Task: estimate the RPBE//r2SCAN+rVV10 result for the reaction Zr(Me2amd)2* + F* + H(Me2amd)(g) → Zr(Me2amd)3* + HF(g) (Me2amd = N,N'-dimethylacetamidinate) at a top Zr atom (originally bonded to 6 F; already out on the surface, 6.4 Å from its lattice site) on fluorinated m-ZrO$_{2}$($\bar{1}$11), F areal density 18.0 × 10¹⁴ cm⁻² (on a reconstructed surface, cell area 1.33 nm²) (remark: not checked against measurements; includes a rearrangement of the surface; the surface has many rebuilt forms, and lower ones may exist; the surface is metastable, as it has a lower form).
Answer: reaction energy of the ligand's uptake 2.04 eV

Task: estimate the rev-vdW-DF2//r2SCAN+rVV10 result for the reaction Sc(C2H5)2* + F* + C2H6(g) → Sc(C2H5)3* + HF(g) at a top Sc atom (originally bonded to 5 F) on 5-fold site on the ScF$_{3}$(100) surface (in-plane supercell area: 1.62 nm2) (remark: not checked against measurements; includes a rearrangement of the surface).
Answer: reaction energy of the ligand's uptake 3.18 eV

Q: What does rev-vdW-DF2//r2SCAN+rVV10 give for the reaction Ga(N2H4)* + N2H4(g) → Ga(N2H4)2* at a top Ga atom (originally bonded to 5 F) on 5-fold site on the GaF$_{3}$(01$\bar{1}$2) surface (in-plane supercell area: 2.01 nm2) (remark: not checked against measurements; a state may be metastable)?
A: The reaction energy of the ligand's uptake is -1.41 eV.

Task: estimate the HSE06-D3(BJ)//r2SCAN+rVV10 result for the reaction Zr(acnac)* + F* + Hacnac(g) → Zr(acnac)2* + HF(g) (acnac = 4-iminopent-2-en-2-olate) at the added Zr atom (originally bonded to 6 F) on β-ZrF4(100) with one added ZrF4 unit (1.54 nm² cell) (remark: not checked against measurements).
Answer: reaction energy of the ligand's uptake -0.69 eV